Computed values

Task: estimate the DFT (PBEsol) result for Al2 F5 H1 (space group C2).
Answer: transverse sound velocity v$_t$ of the polycrystalline aggregate 4.384 km s⁻¹ and elastic Debye temperature θ$_D$ 640.9 K